| formula | space group | functional | result |
|---|---|---|---|
| Hf$_{2}$ZnAl$_{2}$ | C2/m | r2SCAN meta-GGA | 400–700 nm absorption cross section per volume of a sphere in water in the small-particle limit 16 μm²/μm³; 700–1350 nm absorption cross section per volume of a sphere in water in the small-particle limit 5.8 μm²/μm³ |
| SrCaPdO3 | Imm2 | r2SCAN meta-GGA | linear pressure coefficient of E$_{g}$ 3.9 meV/GPa; theoretical band-gap deformation potential dE_g/d ln V -0.43 eV; theoretical dE_g^dir/d ln V -1.50 eV; bulk modulus under hydrostatic loading 110 GPa |
| TlSrIn2Br5 | Cmc21 | r2SCAN+rVV10 | ⟨V$_{Bader}$⟩(Tl) 35.0 Å^3; ⟨V$_{Bader}$⟩(Sr) 19.4 Å^3; ⟨V$_{Bader}$⟩(In) 34.1 Å^3; ⟨V$_{Bader}$⟩(Br) 41.2 Å^3 |
| Ce$_{2}$Ni$_{2}$Sn | Immm | r2SCAN meta-GGA | ΔH$_{f}$ -0.5 eV per atom |